{"formula": "gaseous AlCl2(NHtBu)", "case": "name: (tert-butylamido)dichloroaluminium", "xc": "binary-encounter-Bethe (BEB) theory on Hartree-Fock orbitals with an ωB97M-V threshold", "remark": "not checked against measurements", "maximum total electron ionization cross section σ_max [Å²]": 20.9, "electron energy E_max at peak ionization cross section [eV]": 74}
{"formula": "amorphous Si3N4, surface groups: 4.3 NH2/nm² + 4.3 NH/nm²", "case": "reaction N-H* + Si2Cl6 → N-Si(SiCl3)Cl2* + HCl, lateral cell area 1.16 nm², under 10 Pa of gas", "xc": "transition-state theory on ωB97M-V//r²SCAN+rVV10", "remark": "r2SCAN+rVV10 missed its lab check on sticking probabilities; includes a surface proton's move; its edge-sharing tetrahedra may be unusually reactive; one patch of a glass that a learned potential made; the slab has a lower form", "Arrhenius activation energy of the reaction from the adsorbed state at 250 °C [eV]": 0.72, "lg(k/s⁻¹) for the reaction starting from the adsorbed state, 250 °C": 5.5}